Simulation summary

Q: What does r2SCAN + a Boltzmann size-effect model give for beta-MoB (No. 63) ((011) surface orientation, [100] transport direction, no grain boundaries, purely diffuse surface scattering) (remark: not checked against measurements; its bulk resistivity comes from a calculation that missed its lab check)?
A: The square-wire resistivity at 295 K and 5 nm linewidth is 38.0 micro-ohm cm, the square-wire resistivity at 295 K and 10 nm linewidth is 26.8 micro-ohm cm and the square-wire resistivity at 295 K and 20 nm linewidth is 21.3 micro-ohm cm.

Q: What does PBEsol + a Boltzmann size-effect model give for Au3In (Pmmn) (averaged over orientations, single crystal with fully diffuse surfaces, with the a axis shorter than b) (remark: not checked against measurements; its bulk resistivity comes from a calculation that missed its lab check)?
A: The square-wire resistivity at 295 K and 5 nm linewidth is 28.2 micro-ohm cm, the square-wire resistivity at 295 K and 10 nm linewidth is 18.7 micro-ohm cm, the square-wire resistivity at 295 K and 20 nm linewidth is 13.9 micro-ohm cm and the square-wire resistivity at 295 K and 50 nm linewidth is 11.1 micro-ohm cm.

Task: estimate the r2SCAN + a Boltzmann size-effect model result for Al (No. 225) ((001)-oriented single crystal, current in the (001) plane at 90° to [110], completely diffuse boundary scattering at the surfaces) (remark: not checked against measurements).
Answer: square-wire resistivity at 295 K and 5 nm linewidth 13.1 micro-ohm cm, square-wire resistivity at 295 K and 10 nm linewidth 7.58 micro-ohm cm and square-wire resistivity at 295 K and 20 nm linewidth 4.80 micro-ohm cm

Task: estimate the r2SCAN + a Boltzmann size-effect model result for Ti2Rh (No. 139) ((110)-oriented single crystal, current in the (110) plane at 90° to [1-10], completely diffuse boundary scattering at the surfaces) (remark: not checked against measurements; its bulk resistivity comes from a calculation that missed its lab check).
Answer: square-wire resistivity at 295 K and 5 nm linewidth 72.5 micro-ohm cm, square-wire resistivity at 295 K and 10 nm linewidth 43.4 micro-ohm cm and square-wire resistivity at 295 K and 20 nm linewidth 28.6 micro-ohm cm